{"formula": "Bi1 Hf2", "sg": "C2/m, monoclinic", "xc": "r²SCAN+rVV10", "crystal density [g/cm^3]": 12.68, "signed distance to the hull of all other phases (positive above) [meV atom⁻¹]": 43, "cohesive energy E_c [eV/atom]": 5.50, "DOS at E_F [per eV per atom]": 0.56}